Simulation summary

| Crystal | System | Method | Remark | Result |
|---|---|---|---|---|
| the reaction SiIN(CH3)2* → N(CH3)2* + SiI* on Si-terminated NbSi2(10-12) | - | harmonic transition-state theory on r2SCAN+rVV10//rev-vdW-DF2 | the same calculation in rev-vdW-DF2 missed its lab check on barriers | log10 of the forward rate constant in s⁻¹ (200 °C) 9.6; log10 of the forward rate constant in s⁻¹ (300 °C) 10.2; log10 of the forward rate constant in s⁻¹ (400 °C) 10.7 |
| elementary step CH3C(C)CC(CH3)CHO* + O* → CH3C(C)CC(CH3)CO* + OH* on Ru(10-11) | - | harmonic transition-state theory on optB88-vdW//rev-vdW-DF2 | the same calculation in rev-vdW-DF2 missed its lab check on barriers; a lower path, on which other bonds change too, may exist | log10 of the forward rate constant in s⁻¹ (200 °C, per site at unit coverages) -1.3; log10 of the forward rate constant in s⁻¹ (300 °C, per site at unit coverages) 1.3; log10 of the forward rate constant in s⁻¹ (400 °C, per site at unit coverages) 3.2; log10 of the backward rate constant in s⁻¹ (300 °C, per site at unit coverages) 1.6 |
| the reaction Ni(tmeda)Cl2* + SiI3* → Ni(tmeda)Cl* + SiClI3* on Ni-terminated δ-Ni2Si(100) (axes b < a < c) | tmeda: tetramethylethylenediamine | harmonic transition-state theory on r2SCAN+rVV10//rev-vdW-DF2 | the same calculation in rev-vdW-DF2 missed its lab check on barriers; close to its periodic image, so may depend on the cell's size; only an estimate, as no saddle converged; further bonds break past the saddle | log10 of the forward rate constant in s⁻¹ (200 °C, per site at unit coverages) 1.2; log10 of the forward rate constant in s⁻¹ (300 °C, per site at unit coverages) 3.4; log10 of the forward rate constant in s⁻¹ (400 °C, per site at unit coverages) 4.9; log10 of the backward rate constant in s⁻¹ (300 °C, per site at unit coverages) 4.2 |
| the reaction MoO2(C2H5)I* → MoO2I* + C2H5* on Mo(110) | - | harmonic transition-state theory on RPBE//rev-vdW-DF2 | - | log10 of the forward rate constant in s⁻¹ (200 °C) 7.7; log10 of the forward rate constant in s⁻¹ (300 °C) 8.6; log10 of the forward rate constant in s⁻¹ (400 °C) 9.2 |
| surface reaction SiH2Cl2(ads) → SiHCl2(ads) + H(ads) on C49-TiSi2(021) with Si termination (lattice parameters a < c < b) | - | harmonic transition-state theory on optB88-vdW//rev-vdW-DF2 | the same calculation in rev-vdW-DF2 missed its lab check on barriers; no saddle was found on the path | log10 of the forward rate constant in s⁻¹ (200 °C) 11.7; log10 of the forward rate constant in s⁻¹ (300 °C) 11.9; log10 of the forward rate constant in s⁻¹ (400 °C) 12.0; log10 of the backward rate constant in s⁻¹ (300 °C, per site at unit coverages) 4.9; log10 of the reaction probability per collision from the gas (300 °C) -0.6 |
| bond scission in CH3NH2* yielding CH2NH2* + H* on Si-terminated TiSi(210) (axes chosen so that b < c < a) | - | harmonic transition-state theory on optB88-vdW//rev-vdW-DF2 | the same calculation in rev-vdW-DF2 missed its lab check on barriers | log10 of the forward rate constant in s⁻¹ (200 °C) 0.0; log10 of the forward rate constant in s⁻¹ (300 °C) 2.1; log10 of the forward rate constant in s⁻¹ (400 °C) 3.7; log10 of the backward rate constant in s⁻¹ (300 °C, per site at unit coverages) 8.0; log10 of the reaction probability per collision from the gas (300 °C) -2.7 |
| the reaction AlH2(iPr-amd)* → AlH2* + iPr-amd* on Al-terminated θ-CuAl2(001) | iPr-amd: N,N'-diisopropylacetamidinate | harmonic transition-state theory on r2SCAN+rVV10//rev-vdW-DF2 | the same calculation in rev-vdW-DF2 missed its lab check on barriers; the barrier may be too low, as DFT didn't follow the whole path; DFT didn't follow the whole path | log10 of the forward rate constant in s⁻¹ (200 °C) 2.3; log10 of the forward rate constant in s⁻¹ (300 °C) 4.4; log10 of the forward rate constant in s⁻¹ (400 °C) 5.9; log10 of the backward rate constant in s⁻¹ (300 °C, per site at unit coverages) 5.9; log10 of the reaction probability per collision from the gas (300 °C) 0.0 |
| the reaction Mo(OH)Cl4* + H* → MoCl4* + H2O* on Si-terminated Mo3Si(110) | - | harmonic transition-state theory on optB88-vdW//rev-vdW-DF2 | the same calculation in rev-vdW-DF2 missed its lab check on barriers; only an estimate, as no saddle converged; further bonds break past the saddle | log10 of the forward rate constant in s⁻¹ (200 °C, per site at unit coverages) 1.5; log10 of the forward rate constant in s⁻¹ (300 °C, per site at unit coverages) 3.7; log10 of the forward rate constant in s⁻¹ (400 °C, per site at unit coverages) 5.2; log10 of the backward rate constant in s⁻¹ (300 °C, per site at unit coverages) 4.2 |
| reaction AlCpI* → AlI* + (Cp)* on Al/Rh-terminated RhAl(110) | - | harmonic transition-state theory on r2SCAN+rVV10//rev-vdW-DF2 | the same calculation in rev-vdW-DF2 missed its lab check on barriers | log10 of the forward rate constant in s⁻¹ (200 °C) 9.4; log10 of the forward rate constant in s⁻¹ (300 °C) 10.2; log10 of the forward rate constant in s⁻¹ (400 °C) 10.7; log10 of the backward rate constant in s⁻¹ (300 °C, per site at unit coverages) 10.6 |
| SiClF2* → SiF2* + Cl* on Ni/Si-terminated NiSi(111) | - | harmonic transition-state theory on RPBE//rev-vdW-DF2 | - | log10 of the forward rate constant in s⁻¹ (200 °C) 8.6; log10 of the forward rate constant in s⁻¹ (300 °C) 9.3; log10 of the forward rate constant in s⁻¹ (400 °C) 9.8; log10 of the backward rate constant in s⁻¹ (300 °C, per site at unit coverages) 5.6 |
| the reaction CHCHCHO* → CCHCHO* + H* on Cu(111) | - | harmonic transition-state theory on RPBE//rev-vdW-DF2 | - | log10 of the forward rate constant in s⁻¹ (200 °C) 3.3; log10 of the forward rate constant in s⁻¹ (300 °C) 5.0; log10 of the forward rate constant in s⁻¹ (400 °C) 6.2; log10 of the backward rate constant in s⁻¹ (300 °C, per site at unit coverages) 7.6 |
| surface reaction Al(N(CH3)2)Cl(ads) → AlCl(ads) + N(CH3)2(ads) on IrAl(110) with Al/Ir termination | - | harmonic transition-state theory on RPBE//rev-vdW-DF2 | - | log10 of the forward rate constant in s⁻¹ (200 °C) 2.8; log10 of the forward rate constant in s⁻¹ (300 °C) 4.5; log10 of the forward rate constant in s⁻¹ (400 °C) 5.7; log10 of the backward rate constant in s⁻¹ (300 °C, per site at unit coverages) 9.6 |
| the reaction CH3CN* → CH3C* + N* on Al/Ni-terminated NiAl(110) | - | harmonic transition-state theory on r2SCAN+rVV10//rev-vdW-DF2 | the same calculation in rev-vdW-DF2 missed its lab check on barriers | log10 of the forward rate constant in s⁻¹ (200 °C) -4.8; log10 of the forward rate constant in s⁻¹ (300 °C) -1.8; log10 of the forward rate constant in s⁻¹ (400 °C) 0.4; log10 of the backward rate constant in s⁻¹ (300 °C, per site at unit coverages) -0.2; log10 of the reaction probability per collision from the gas (300 °C) -6.8 |
| the reaction SiCl3N(CH3)2* → SiCl2N(CH3)2* + Cl* on Si-terminated ZrSi2(021) (axes c < a < b) | - | harmonic transition-state theory on RPBE//rev-vdW-DF2 | the reactant is unbound in this method, so this means little | log10 of the forward rate constant in s⁻¹ (200 °C) 3.3; log10 of the forward rate constant in s⁻¹ (300 °C) 4.9; log10 of the forward rate constant in s⁻¹ (400 °C) 6.0 |
| elementary step SiClI2* → SiClI* + I* on the Si-terminated (011) surface of IrSi (axes b < a < c) | - | harmonic transition-state theory on RPBE//rev-vdW-DF2 | - | log10 of the forward rate constant in s⁻¹ (200 °C) 11.9; log10 of the forward rate constant in s⁻¹ (300 °C) 12.1; log10 of the forward rate constant in s⁻¹ (400 °C) 12.1; log10 of the backward rate constant in s⁻¹ (300 °C, per site at unit coverages) 5.2 |
| the reaction Ru(chd)(CO)* → Ru(CO)* + chd* on Al-terminated RuAl(100) | chd: 1,3-cyclohexadiene | harmonic transition-state theory on optB88-vdW//rev-vdW-DF2 | the same calculation in rev-vdW-DF2 missed its lab check on barriers; only an estimate, as no saddle converged | log10 of the forward rate constant in s⁻¹ (200 °C) -2.6; log10 of the forward rate constant in s⁻¹ (300 °C) 0.4; log10 of the forward rate constant in s⁻¹ (400 °C) 2.5; log10 of the backward rate constant in s⁻¹ (300 °C, per site at unit coverages) 4.0 |
| dissociation of adsorbed CHNH2 into CNH2* and H* on Si-terminated NiSi2(111) | - | harmonic transition-state theory on RPBE//rev-vdW-DF2 | - | log10 of the forward rate constant in s⁻¹ (200 °C) -2.6; log10 of the forward rate constant in s⁻¹ (300 °C) 0.1; log10 of the forward rate constant in s⁻¹ (400 °C) 2.0; log10 of the backward rate constant in s⁻¹ (300 °C, per site at unit coverages) 5.7 |
| reaction Sc(Cp)* + H* → Sc* + CpH* on Al/Sc-terminated Al3Sc(111) | - | harmonic transition-state theory on RPBE//rev-vdW-DF2 | the saddle is only one stage's, and another may be higher; DFT didn't follow the whole path | log10 of the forward rate constant in s⁻¹ (200 °C, per site at unit coverages) -21.8; log10 of the forward rate constant in s⁻¹ (300 °C, per site at unit coverages) -15.9; log10 of the forward rate constant in s⁻¹ (400 °C, per site at unit coverages) -11.8; log10 of the backward rate constant in s⁻¹ (300 °C, per site at unit coverages) 7.0 |
| reaction step from RhF5* and AlH3F* to RhHF5* and AlH2F* on the Rh(111) facet | - | harmonic transition-state theory on rev-vdW-DF2 | this method missed its lab check on barriers; a much lower path may exist; only an estimate, as no saddle converged; further bonds break past the saddle | log10 of the forward rate constant in s⁻¹ (200 °C, per site at unit coverages) -9.4; log10 of the forward rate constant in s⁻¹ (300 °C, per site at unit coverages) -5.5; log10 of the forward rate constant in s⁻¹ (400 °C, per site at unit coverages) -2.7 |
| dissociation of adsorbed SiH3Br into SiH2Br* and H* on Si-terminated TaSi2(10-12) | - | harmonic transition-state theory on r2SCAN+rVV10//rev-vdW-DF2 | the same calculation in rev-vdW-DF2 missed its lab check on barriers; it probably has a faster way to split | log10 of the forward rate constant in s⁻¹ (200 °C) 6.4; log10 of the forward rate constant in s⁻¹ (300 °C) 7.3; log10 of the forward rate constant in s⁻¹ (400 °C) 8.0; log10 of the backward rate constant in s⁻¹ (300 °C, per site at unit coverages) -2.4; log10 of the reaction probability per collision from the gas (300 °C) -5.2 |
| formation of TiCl3* and C2H6* from Ti(C2H5)Cl3* and H* on Al-terminated γ-TiAl(110) | - | harmonic transition-state theory on optB88-vdW//rev-vdW-DF2 | the same calculation in rev-vdW-DF2 missed its lab check on barriers; a much lower path may exist | log10 of the forward rate constant in s⁻¹ (200 °C, per site at unit coverages) -0.2; log10 of the forward rate constant in s⁻¹ (300 °C, per site at unit coverages) 2.2; log10 of the forward rate constant in s⁻¹ (400 °C, per site at unit coverages) 3.9; log10 of the backward rate constant in s⁻¹ (300 °C, per site at unit coverages) 1.8 |
| reaction Ti(CH3CH(CH3)O)2N* → Ti(CH3CH(CH3)O)2* + N* on N/Ti-terminated TiN(100) | - | harmonic transition-state theory on rev-vdW-DF2 | this method missed its lab check on barriers | log10 of the forward rate constant in s⁻¹ (200 °C) -15.6; log10 of the forward rate constant in s⁻¹ (300 °C) -10.6; log10 of the forward rate constant in s⁻¹ (400 °C) -7.1; log10 of the backward rate constant in s⁻¹ (300 °C, per site at unit coverages) 11.2 |
| HF* → F* + H* on Ir(211) | - | harmonic transition-state theory on rev-vdW-DF2 | this method missed its lab check on barriers | log10 of the forward rate constant in s⁻¹ (200 °C) 10.0; log10 of the forward rate constant in s⁻¹ (300 °C) 10.3; log10 of the forward rate constant in s⁻¹ (400 °C) 10.6; log10 of the backward rate constant in s⁻¹ (300 °C, per site at unit coverages) 3.6; log10 of the reaction probability per collision from the gas (300 °C) -1.4 |
| reaction cyclo[CH2CH2CH2CHCH]* → cyclo[CH2CH2CHCHCH]* + H* on Mo/Si-terminated tetragonal MoSi2(110) | - | harmonic transition-state theory on RPBE//rev-vdW-DF2 | the reactant is unbound in this method, so this means little | log10 of the forward rate constant in s⁻¹ (200 °C) 6.3; log10 of the forward rate constant in s⁻¹ (300 °C) 7.5; log10 of the forward rate constant in s⁻¹ (400 °C) 8.3 |
| dissociation of adsorbed Al(CH3)Cl into adsorbed Al(CH3) and Cl on Co(0001) | - | harmonic transition-state theory on rev-vdW-DF2 | this method missed its lab check on barriers | log10 of the forward rate constant in s⁻¹ (200 °C) 12.1; log10 of the forward rate constant in s⁻¹ (300 °C) 12.1; log10 of the forward rate constant in s⁻¹ (400 °C) 12.1; log10 of the backward rate constant in s⁻¹ (300 °C, per site at unit coverages) 9.8 |
| dissociation of adsorbed CH3NC into adsorbed CH2NC and H on W(110) | - | harmonic transition-state theory on rev-vdW-DF2 | this method missed its lab check on barriers | log10 of the forward rate constant in s⁻¹ (200 °C) 4.3; log10 of the forward rate constant in s⁻¹ (300 °C) 5.7; log10 of the forward rate constant in s⁻¹ (400 °C) 6.7; log10 of the backward rate constant in s⁻¹ (300 °C, per site at unit coverages) 5.4 |
| the reaction MoO(OH)Cl2* → MoO(OH)Cl* + Cl* on Mo/N-terminated β-Mo2N(001) | - | harmonic transition-state theory on optB88-vdW//rev-vdW-DF2 | the same calculation in rev-vdW-DF2 missed its lab check on barriers | log10 of the forward rate constant in s⁻¹ (200 °C) 7.7; log10 of the forward rate constant in s⁻¹ (300 °C) 8.7; log10 of the forward rate constant in s⁻¹ (400 °C) 9.4; log10 of the backward rate constant in s⁻¹ (300 °C, per site at unit coverages) 8.9 |
| elementary step SiCl2N(CH3)2* → SiClN(CH3)2* + Cl* on the Si-terminated (011) surface of PtSi (axes b < a < c) | - | harmonic transition-state theory on rev-vdW-DF2 | this method missed its lab check on barriers | log10 of the forward rate constant in s⁻¹ (200 °C) 7.7; log10 of the forward rate constant in s⁻¹ (300 °C) 8.7; log10 of the forward rate constant in s⁻¹ (400 °C) 9.4; log10 of the backward rate constant in s⁻¹ (300 °C, per site at unit coverages) 4.9 |
| reaction Rh(Me-amd)* → Rh* + Me-amd* on Si-terminated MnP-type RhSi(011) (axes b < a < c) | Me-amd: N,N'-dimethylacetamidinate | harmonic transition-state theory on optB88-vdW//rev-vdW-DF2 | the same calculation in rev-vdW-DF2 missed its lab check on barriers | log10 of the forward rate constant in s⁻¹ (200 °C) 4.7; log10 of the forward rate constant in s⁻¹ (300 °C) 6.1; log10 of the forward rate constant in s⁻¹ (400 °C) 7.0; log10 of the backward rate constant in s⁻¹ (300 °C, per site at unit coverages) 8.7 |